First-principles data

r²SCAN, of the electrons alone, at long wavelengths predicts that Cs2TeSe2 (Immm) has a n of 2.576 and a refractive index anisotropy (Δn) of 1.321.